First-principles data

Hf8C5 [R-3m], +1% biaxial strain in the (0001) plane by DFT (LDA) → calculated bandgap 0.00 eV
orthorhombic nickel germanide [Pnma, No. 62] by DFT-PBEsol → distance from nickel to the furthest atom in its first coordination sphere 2.770 angstrom
tetragonal CsV2P2 [I4/mmm, No. 139] by DFT-PBE → calculated density 4.211 g cm⁻³, mean nearest-neighbour (NN) spacing 2.638 angstrom, a 3.939 angstrom, c-axis length 15.08 angstrom, mean distance d_avg of the 4 nearest atoms from the V site 2.370 angstrom
trigonal In2AlPSb2 [P3m1, No. 156] by DFT-PBE → E_f -0.14 eV per atom